Simulation summary

compound, symmetry, case, functional, remark, result
Sn6Hf2PS15, No. 12, middle dopant–dopant configuration, r2SCAN+D3(BJ), -, net spin moment of the cell 2 μB; largest spin moment on one atom 0.384 μB
Al5InN6, No. 146, "neutral Al vacancy (site 1 of 3), 24-site supercell", r2SCAN, -, net spin moment of the cell 3.002 μB
AlInO3, No. 194, "P-for-O substitution (4-fold site), 1 out of 18", PBEsol, -, net spin moment of the cell 1 μB; largest spin moment on one atom 0.260 μB
PbSb2O3S3, No. 8, "Ge-for-Sb substitution, 1 out of 6", r2SCAN, -, net spin moment of the cell 1 μB; largest spin moment on one atom 0.361 μB
Zr6Ba2BCl17, No. 87, "S-for-Cl substitution (site 4 of 4), 1 out of 17", PBEsol, doubtful, net spin moment of the cell 1 μB; largest spin moment on one atom 0.139 μB
hexagonal molybdenum ditelluride, -, "Fe-for-Mo substitution, 1 out of 8", rVV10, -, net spin moment of the cell 2 μB; largest spin moment on one atom 2.133 μB
ZnNaAs, No. 129, "neutral As vacancy, 24-site supercell", r2SCAN, doubtful, net spin moment of the cell 0.481 μB; largest spin moment on one atom 0.030 μB
TiRuTe, F-43m, "Sb substituting for Te, 1 in 8", PBE, "doubtful: the moment doesn't fit the electron count, so bands are partly filled on this k-mesh", net spin moment of the cell 0.514 μB; largest spin moment on one atom 0.085 μB
MgO (magnesia), No. 225, "neutral Mg vacancy, 54-site supercell", LAK, -, net spin moment of the cell 2 μB; largest spin moment on one atom 0.187 μB
wurtzite magnesium telluride, -, "Ga-for-Mg substitution, 1 out of 18", mBJ, doubtful, net spin moment of the cell 0.965 μB
MgCdF4, Cmmm, "O substituting for F (4-fold site), under +1.5% of biaxial strain in the (010) plane ({110} on the underlying tetragonal axes), 6.25% O", revPBE+D3(BJ), -, net spin moment of the cell 1 μB; largest spin moment on one atom 0.907 μB
2H delafossite copper indium oxide, -, "neutral Cu vacancy, 32-site supercell", PBEsol+U, -, net spin moment of the cell 1 μB; largest spin moment on one atom 0.149 μB